formula	functional	remark	thermochemical threshold Eth(0 K) [eV]
electron-impact dissociative attachment of WO2(NH2) gas forming WO(NH2) and O⁻	r2SCAN-D4//ωB97X-D3(BJ)	not checked against measurements	6.20
gas-phase dissociative electron attachment e⁻ + Zr(MeCp) → Zr⁻ + MeCp	r2SCAN-D4//ωB97X-D3(BJ)	not checked against measurements; a ground state's spin is unsure; an atom's spin-orbit lowering may be too small	3.52
the gas-phase ion-pair formation e⁻ + WO2S → WOS⁺ + O⁻ + e⁻	B2GP-PLYP-D3(BJ)//ωB97X-D3(BJ)	not checked against measurements; spin-contaminated	13.54
electron-attachment-induced fragmentation of vapor-phase FeF2(CO)4 into FeF(CO)4⁻ and neutral F	r2SCAN-D4//ωB97X-D3(BJ)	not checked against measurements; the double hybrid and the other functionals disagree; a ground state's spin is unsure	0.63
gas-phase electron-impact dissociative ionization SiH3(OAc) + e⁻ → H⁺ + SiH2(OAc) + 2e⁻	B2GP-PLYP-D3(BJ)//ωB97X-D3(BJ)	not checked against measurements	17.47
the gas-phase ion-pair formation e⁻ + SiMe3Cl → SiMe2Cl⁺ + CH3⁻ + e⁻	ωB97M-V//ωB97X-D3(BJ)	not checked against measurements	10.55
ionizing electron–W(CO)2(PH3) collision in the gas phase that yields the W(CO)2 cation, a neutral PH3 fragment and 2 free electrons	ωB97M-V//ωB97X-D3(BJ)	not checked against measurements; unsure, as CCSD(T) disagrees; a ground state's spin is unsure	8.94
gas-phase dissociative ionization e⁻ + MoCpF2 → MoCpF⁺ + F + 2 e⁻	ωB97M-V//ωB97X-D3(BJ)	not checked against measurements; a ground state's spin is unsure	11.50